First-principles data

compound & symmetry & measured & theory & result \\
\hline
FeCo$_3$B & Cmcm & - & PBE & density 8.18 g/cm³; energy above competing phases 65 meV/atom; cohesive energy 5.37 eV/atom; states at Fermi level 0.96 per eV per atom \\
NaLa$_2$Cu$_3$P$_3$ & P6$_3$/mmc & - & r2SCAN & density 5.53 g/cm³; energy above competing phases 41 meV/atom; cohesive energy 4.34 eV/atom; states at Fermi level 0.26 per eV per atom \\
vanadium borate (VBO$_3$) & C2/m & - & PBE & density 4.55 g/cm³; energy above competing phases 88 meV/atom; cohesive energy 6.44 eV/atom \\
ThCoAl$_2$P & I4mm & - & r2SCAN & density 7.19 g/cm³; cohesive energy 5.05 eV/atom; states at Fermi level 0.35 per eV per atom \\
KAc$_2$CuSe$_4$ & Cmcm & - & r2SCAN+rVV10 & density 5.91 g/cm³; cohesive energy 4.73 eV/atom \\
Dy$_2$CoCrO$_6$ & P2$_1$/c & - & BEEF-vdW & density 8.07 g/cm³ \\
UPSe & P4/nmm & - & r2SCAN & density 8.94 g/cm³; cohesive energy 5.07 eV/atom \\
manganic phosphate (MnPO$_4$) & Cmcm & MnPO4 (purpurite, Pnma): density 3.4 g/cm³ & r2SCAN & density 3.85 g/cm³; energy above competing phases 13 meV/atom; cohesive energy 5.27 eV/atom; states at Fermi level 0.02 per eV per atom \\
CaAg & Pm$\bar{3}$m & - & r2SCAN & density 4.91 g/cm³; energy above competing phases 30 meV/atom; cohesive energy 2.75 eV/atom; states at Fermi level 0.78 per eV per atom \\
Ta$_3$MoN$_4$ & P$\bar{6}$m2 & - & PBE & density 13.43 g/cm³; energy above competing phases 40 meV/atom; cohesive energy 7.40 eV/atom; states at Fermi level 0.43 per eV per atom \\
Ti2VO6 & C2/m & - & r2SCAN+U+rVV10 & density 4.20 g/cm³; energy above competing phases 50 meV/atom \\
HgSbO$_3$ & P$\bar{3}$1m & - & r2SCAN+rVV10 & density 6.78 g/cm³; energy above competing phases 25 meV/atom; cohesive energy 3.62 eV/atom \\